* α-cadmium indium selenide: r2SCAN+rVV10 shifted to the HSE06 gap no(589 nm) 2.85, refractive index for 589 nm light polarised parallel to the c-axis 2.92